Calculated properties

Li4Hf2ZnIn5 (I4/mmm) by PET-OMAD-S (machine-learned potential) → v_t (polycrystal) 1.771 km s⁻¹, Debye temperature from elastic constants 222.9 K
Cs2Rb2NaAg3S4 (Fmm2, orthorhombic) by PBEsol → v_t (polycrystal) 1.617 km s⁻¹, Debye temperature from elastic constants 180.7 K
Ba3Pb3Sr2Ta4O18 (P-6) by SevenNet-0 (machine-learned potential) → v_t (polycrystal) 1.353 km s⁻¹, Debye temperature from elastic constants 178.4 K
Nb2Mo3Si (Cmmm, orthorhombic) by PET-OMat-S (machine-learned potential) → v_t (polycrystal) 2.437 km s⁻¹, Debye temperature from elastic constants 324.7 K
Mg3Zr2TiPd6 (Immm, orthorhombic) by PET-MAD-S 1.6 (machine-learned potential) → v_t (polycrystal) 1.829 km s⁻¹, Debye temperature from elastic constants 240.5 K
SrCaYAgSe4 (P2/m, monoclinic) by SevenNet-l3i5 (machine-learned potential) → v_t (polycrystal) 2.063 km s⁻¹, Debye temperature from elastic constants 229.9 K
CaPb4Se4S (I4/m) by PBEsol → v_t (polycrystal) 2.010 km s⁻¹, Debye temperature from elastic constants 220.9 K
ScIn2AlN4 (C2/m, monoclinic) by PBEsol → v_t (polycrystal) 4.217 km s⁻¹, Debye temperature from elastic constants 624.0 K
MgZn3Te2SSe (Amm2, orthorhombic) by SevenNet-l3i5 (machine-learned potential) → v_t (polycrystal) 2.043 km s⁻¹, Debye temperature from elastic constants 228.6 K
Mg2Cu2AsP (Imma, orthorhombic) by MACE-MPA-0 (machine-learned potential) → v_t (polycrystal) 2.699 km s⁻¹, Debye temperature from elastic constants 357.4 K
BaCaW2O8 (I-4, tetragonal) by r2SCAN → v_t (polycrystal) 2.176 km s⁻¹, Debye temperature from elastic constants 294.1 K
CoCuTi2 (Imm2) by PBEsol → v_t (polycrystal) 2.168 km s⁻¹, Debye temperature from elastic constants 308.5 K